According to r²SCAN, an In atom (bonded to 5 O; 3.80 Å from the defect) at an O vacancy holding two H (charge +2; as one H on metal and a hydroxyl; the missing O was bonded to 1 In, 1 Ga and 1 Zn; nearest metals Ga at 1.8 Å, In at 2.4 Å, Zn at 2.5 Å, Zn at 3.0 Å and Ga at 3.6 Å) in InGaZnO₄ in the amorphous phase (remark: not checked against measurements; a learned potential made the glass; without the cell's charged background, about 0.2 eV higher per unit of positive charge; with the core hole its sign may differ) has an In 1s XPS binding energy shift (initial-state approximation) referenced to the mean of all In sites in the defect-free film of -0.08 eV and an initial-state In 1s core-level binding energy shift relative to the same atom in the defect-free structure of -0.04 eV.